Calculated properties

[DFT (PBE)] Pd4Se3Te5 (P3m1, no. 156) (remark: doubtful: it includes the strain energy of another functional's geometry): excess enthalpy over a mechanical mixture of P-3m1 PdTe2 and P-3m1 PdSe2 = -9.566 meV atom⁻¹
[HSE06@PBE] AlGaIn2O6 (R3, no. 146), neutral Ga_In (site 1 of 2), 40 atoms/cell: calculated largest gap near E_F = 3.777 eV, calculated HOMO-LUMO gap = 3.777 eV
[DFT (PBE)] In2GaAl2Sb5 (R3m): unit-cell edge length a = 4.520 Å, unit-cell parameter c = 55.34 Å, mass density = 4.895 g/cm^3, mean nearest-neighbor separation = 2.738 Å, shortest interatomic distance = 2.694 Å
[DFT (PBE)] yttrium monoarsenide, slab cut parallel to the (001) plane, ≈12 Å thick, Y → Lu substitution at the outermost Y sites: work function Φ = 4.14 eV
[LDA+U] Bi2Se4Zn (R-3m, no. 166), two-dimensional (2D) nanosheet, 1-layer-thick film: E_vac − E_CBM = 5.01 eV
[DFT (PBE)] FeSeTe (Pmn2_1, no. 31), (100) surface, d_slab = 3.8 Å (remark: doubtful): γ_surf = 0.69 J m-2
[DFT (PBE)] C3GeSi4 (I-42m, no. 121): unit-cell edge length a = 4.692 Å, unit-cell parameter c = 9.263 Å
[WC] C49 HfSi2 (Cmcm): D(E) averaged from about 0.4 eV below to about 0.4 eV above E_F = 0.274 states/eV per atom
[DFT (PBE)] Li3PSSe3 (Cm, no. 8): atomic volume = 22.6 Å³ per atom
[AM05] zirconium (Cmcm, no. 63), Ca_Zr, 12.5% Ca doping, -1.5% biaxial strain in the (10-10) plane (remark: doubtful: the average over energy may be far from the value at the Fermi level itself, and can even change the other way): D(E) averaged from about 0.4 eV below to about 0.4 eV above E_F = 1.092 states/eV per atom
[DFT (r2SCAN)] Mg3O4Zn (R-3m, no. 166), (11-20) surface, d_slab = 4.5 Å: ionization energy = 4.41 eV
[DFT (PBE)] GePb4SeTe4 (R3m, no. 160) (remark: doubtful: it includes the strain energy of another functional's geometry): formation enthalpy = -0.34 eV per atom
[HSE06@PBE] MgO6Si2Zn (Cm, no. 8): calculated electronic band gap = 5.61 eV
[PBE+SOC] WMoSi4, (100) film, about 8 Å thick ({001} on the underlying tetragonal axes), with Ge for the outermost Si: work function Φ = 4.42 eV
[PBE+D3(BJ)] La3LuO6 (Cm, no. 8), neutral Lu_i, relative to the pure elements, supercell of 30 atoms (remark: doubtful: it includes the strain energy of another functional's geometry): formation energy E_f = 5.19 eV
[PBE0@PBE] yttrium oxide iodide (P4/nmm, no. 129), two-dimensional (2D) nanosheet, 2 monolayers: calculated electronic band gap = 5.28 eV
[PBEsol+D3] Sb2Te3 (R-3m), sheet, 2 layers: ionization energy = 4.54 eV
[MACE-MPA-0+D3(BJ) (machine-learned potential)] anticotunnite disodium sulfide, (001) surface, d_slab = 12.5 Å: γ_surf = 0.69 J m-2
[DFT (PBEsol)] SrZrO2 (R3m), (11-20) surface, 5.4 Å film: ionization energy = 2.75 eV
[DFT (LDA)] S2Se2TaW (P3m1, no. 156), P_S (next to 3 Ta), 25% P-doped: D(E) averaged from about 0.4 eV below to about 0.4 eV above E_F = 0.360 states/eV per atom
[r2SCAN+rVV10] germanium monoselenide, Sb_Ge in a sheet, 1/16 substitution: largest on-site spin moment = 0.176 μB
[DFT (r2SCAN)] chalcopyrite ZnSiAs2 (I-42d): single-crystal elastic constant C44 = 63.46 GPa, VRH Poisson's ratio = 0.239, aggregate compressional wave velocity V_P = 5.487 km/s, transverse wave speed c_T in a polycrystalline solid = 3.215 km/s, Debye characteristic temperature from elastic data = 381.8 K; vs measured: Debye temperature = 347 K (chalcopyrite, calorimetric, 0 K value, low-temperature specific heat)
[DFT (PBE)] MgSnBi2 (R3m), neutral Mg-on-Sn antisite, 28-atom cell: mean radial shift ⟨Δr⟩ of the defect's first neighbours (negative if inward) = -0.028 Å, largest displacement of a host atom = 0.380 Å
[HSE06@PBE] CdI2-type GeI2 (P-3m1), sheet, 1 layer: E_vac − E_CBM = 3.37 eV